With PBEsol+DMFT, we obtain for the point defect Li_Cu (next to 6 Co and 6 Cu) in Co2AgCu2 (#160) (1-in-14 replacement) a largest local d moment surviving at long times in the paramagnet of 1.323 μB and a largest instantaneous d-shell magnetic moment of 1.762 μB. Calculations on the point defect Sc_Mo (5-fold site) in TlMo2O2Cl7 (#2) (1-in-8 replacement) with PBEsol+DMFT yield a largest local d moment surviving at long times in the paramagnet of 0.896 μB and a largest instantaneous d-shell magnetic moment of 1.735 μB.